Simulation summary

Calculations on the neutral Zn vacancy (VZn) in CaZnIn (P31m, trigonal) (27-site supercell) with r2SCAN yield an avg. 1NN radial relaxation around the defect (+ outward, − inward) of 0.242 angstrom and a largest host-atom relaxation distance of 0.746 angstrom. Calculations on the neutral Te vacancy (VTe) (site 2 of 5) in Cd2Zn4SeTe5 (P3m1, trigonal) (36-site supercell) with r2SCAN yield an avg. 1NN radial relaxation around the defect (+ outward, − inward) of -0.053 angstrom and a largest host-atom relaxation distance of 1.054 angstrom. With r²SCAN+D3(BJ), we obtain for neutral antisite Te on the S sublattice (TeS) (next to 3 Hf) in Hf2ZrS4Te2 (P-3m1, trigonal) (36-site supercell) an avg. 1NN radial relaxation around the defect (+ outward, − inward) of 0.107 angstrom and a largest host-atom relaxation distance of 0.139 angstrom. Calculations on the neutral W vacancy (VW) in WMo3 (P2/m, monoclinic) (32-site supercell) with r2SCAN yield an avg. 1NN radial relaxation around the defect (+ outward, − inward) of -0.012 angstrom and a largest host-atom relaxation distance of 0.036 angstrom. Calculations on the neutral Cd vacancy (VCd) (next to 1 Se and 3 Te) in Cd5SSeTe3 (Cm, monoclinic) (30-site supercell) with r2SCAN yield an avg. 1NN radial relaxation around the defect (+ outward, − inward) of -0.276 angstrom and a largest host-atom relaxation distance of 0.304 angstrom. Calculations on neutral antisite Hg on the Cd sublattice (HgCd) in Cd2HgS2Se (I-4m2, tetragonal) (30-site supercell) with r2SCAN yield an avg. 1NN radial relaxation around the defect (+ outward, − inward) of 0.021 angstrom and a largest host-atom relaxation distance of 0.033 angstrom. Calculations on a neutral W-on-Te antisite (site 6 of 7) in WV3SeTe7 (R3m) (36-atom cell) with r²SCAN+rVV10 yield an avg. 1NN radial relaxation around the defect (+ outward, − inward) of 0.123 angstrom and a largest host-atom relaxation distance of 0.225 angstrom. With r2SCAN, we obtain for the neutral Pb vacancy (VPb) (next to 5 Se and 1 Te) in Pb3SnSe3Te (Amm2, orthorhombic) (32-site supercell) an avg. 1NN radial relaxation around the defect (+ outward, − inward) of 0.012 angstrom and a largest host-atom relaxation distance of 0.284 angstrom. With r2SCAN, we obtain for the neutral Bi vacancy (VBi) in Au2Ag2SnBi (I4mm, tetragonal) (30-site supercell) an avg. 1NN radial relaxation around the defect (+ outward, − inward) of -0.040 angstrom and a largest host-atom relaxation distance of 0.132 angstrom. Calculations on the neutral P vacancy (VP) (site 1 of 3) in In4NP3 (P3m1, trigonal) (32-site supercell) with r2SCAN yield an avg. 1NN radial relaxation around the defect (+ outward, − inward) of -0.150 angstrom and a largest host-atom relaxation distance of 0.383 angstrom. With r²SCAN+D3(BJ), we obtain for the neutral S vacancy (VS) (site 1 of 2) in Pt4S2Se5Te (P3m1, trigonal) (36-site supercell) an avg. 1NN radial relaxation around the defect (+ outward, − inward) of 0.021 angstrom and a largest host-atom relaxation distance of 0.132 angstrom. With r2SCAN, we obtain for neutral antisite B on the P sublattice (BP) in B4P2AsSb (Pmm2, orthorhombic) (32-site supercell) an avg. 1NN radial relaxation around the defect (+ outward, − inward) of -0.157 angstrom and a largest host-atom relaxation distance of 0.201 angstrom. With r2SCAN, we obtain for the neutral Na vacancy (VNa) (site 2 of 2) in KNa2BiBr6 (R3, rhombohedral) (30-site supercell) an avg. 1NN radial relaxation around the defect (+ outward, − inward) of 0.071 angstrom and a largest host-atom relaxation distance of 0.132 angstrom. With r2SCAN, we obtain for a neutral Na-on-Ga antisite in Na3GaI4 (I4/mmm) (32-atom cell) an avg. 1NN radial relaxation around the defect (+ outward, − inward) of -0.040 angstrom and a largest host-atom relaxation distance of 0.041 angstrom. Calculations on a neutral Si vacancy (site 2 of 3) in Ca2IrPt3Si4 (P-4m2) (30-atom cell) with r2SCAN yield an avg. 1NN radial relaxation around the defect (+ outward, − inward) of 0.002 angstrom and a largest host-atom relaxation distance of 0.052 angstrom. Calculations on neutral antisite Au on the Bi sublattice (AuBi) in CaAuBi (R-3m, rhombohedral) (24-site supercell) with r2SCAN yield an avg. 1NN radial relaxation around the defect (+ outward, − inward) of 0.000 angstrom and a largest host-atom relaxation distance of 0.063 angstrom. With r²SCAN+D3(BJ), we obtain for a neutral S vacancy (next to 1 Hf and 2 Zr) in HfZr3S4Se4 (P3m1) (36-atom cell) an avg. 1NN radial relaxation around the defect (+ outward, − inward) of 0.381 angstrom and a largest host-atom relaxation distance of 0.382 angstrom. Calculations on neutral antisite W on the Mg sublattice (WMg) in Mg2WRh3 (P4/mmm, tetragonal) (24-site supercell) with r2SCAN yield an avg. 1NN radial relaxation around the defect (+ outward, − inward) of -0.039 angstrom and a largest host-atom relaxation distance of 0.085 angstrom. With r2SCAN, we obtain for the neutral Tl vacancy (VTl) in TlAt (Fm-3m, cubic) (32-site supercell) an avg. 1NN radial relaxation around the defect (+ outward, − inward) of 0.010 angstrom and a largest host-atom relaxation distance of 0.075 angstrom. Calculations on neutral antisite Pd on the Pt sublattice (PdPt) in PtPdCu6 (P4/mmm, tetragonal) (32-site supercell) with r2SCAN yield an avg. 1NN radial relaxation around the defect (+ outward, − inward) of -0.001 angstrom and a largest host-atom relaxation distance of 0.008 angstrom. With r²SCAN+D3(BJ), we obtain for neutral antisite Se on the Te sublattice (SeTe) in HfTiSe2Te2 (P-3m1, trigonal) (54-site supercell) an avg. 1NN radial relaxation around the defect (+ outward, − inward) of -0.039 angstrom and a largest host-atom relaxation distance of 0.041 angstrom. With r2SCAN, we obtain for neutral antisite Y on the In sublattice (YIn) (site 2 of 3) in Y6In5Ga (C2/m, monoclinic) (36-site supercell) an avg. 1NN radial relaxation around the defect (+ outward, − inward) of -0.019 angstrom and a largest host-atom relaxation distance of 0.296 angstrom. Calculations on the neutral Y vacancy (VY) (13-fold site) in Y9Al3N2 (P-3m1, trigonal) (28-site supercell) with r2SCAN (remark: doubtful: the result may have an error that comes from the set-up or the analysis) yield an avg. 1NN radial relaxation around the defect (+ outward, − inward) of 0.049 angstrom. Calculations on the neutral N vacancy (VN) in TiNb3CN3 (Pm-3m, cubic) (32-site supercell) with r2SCAN yield an avg. 1NN radial relaxation around the defect (+ outward, − inward) of -0.070 angstrom and a largest host-atom relaxation distance of 0.081 angstrom.